First-principles data

r2SCAN gives Na2TbScSe4 (P2/m) an electron effective mass for density of states calculations of 1.3 m₀, an effective density of states for electrons at T = 300 K of 3.5e+19 cm⁻³, a spacing of the two lowest CBs of 0.05 eV, a mh of 0.68 m₀, a m*_DOS,h of 1.2 m₀ and a hole effective density of states (Nv) at 300 K of 3.5e+19 cm⁻³. r2SCAN+rVV10 gives BaCaMgTe3 (Cmcm) an electron effective mass for density of states calculations of 0.46 m₀, an effective density of states for electrons at T = 300 K of 7.9e+18 cm⁻³, a spacing of the two lowest CBs of 0.43 eV, a mh of 0.68 m₀, a m*_DOS,h of 0.98 m₀ and a hole effective density of states (Nv) at 300 K of 2.4e+19 cm⁻³.